DFT results

ZrAu2 (I4/mmm), Pd substituting for Au, 1 in 18; PBEsol; density of states N(E) averaged over approximately EF ± 0.4 eV 0.478 states/eV per atom
La2Cu3Si (P6_3/mmc); HSE06; density of states N(E) averaged over approximately EF ± 0.4 eV 0.322 states/eV per atom
YMnVSi2 (I-4m2), neutral Mn-on-V antisite, 25-atom cell; r²SCAN+rVV10 (remark: doubtful); density of states N(E) averaged over approximately EF ± 0.4 eV 0.460 states/eV per atom; spin polarization near EF -18.45 %; total magnetization of the cell 9.34 μB; maximum local spin moment 3.157 μB
Ca2Pd3AgSb4 (C222), Zn substituting for Pd (5-fold site), 1 in 9; BEEF-vdW; density of states N(E) averaged over approximately EF ± 0.4 eV 0.388 states/eV per atom